Computed values

crystal; system; theory; remark; energy shift on doping of the lowest component of the split valence band maximum in the majority-spin channel [eV]; spectral weight, lowest split VBM level (majority spin) [%]; doping-induced shift of the second-lowest level of the split valence band edge (majority spin) [eV]; spectral weight of the 2nd-lowest sublevel of the split VB edge for majority spin [%]
cubic In2O3 (space group Ia-3) in which Mn replaces 3.12% of the In atoms (9.5×10²⁰ cm⁻³); periodic neutral impurity centers of point group 2, first coordination shell of 6 O, pristine r2SCAN lattice vectors, non-SOC calculation; HSE06 on r2SCAN geometries; "not checked against measurements; another form is close in energy, and other methods may prefer it"; -0.066; 27; 0.063; 66